DFT results

We ran DFT (LDA) on Si substituting for N in ScN (I4/mmm) (under -3% of biaxial strain in the (001) plane, 1 in 16) (remark: doubtful) and found that its total magnetic moment per cell is 0.000 μ_B and its maximum spin magnetic moment on a single atom is 0.000 μ_B.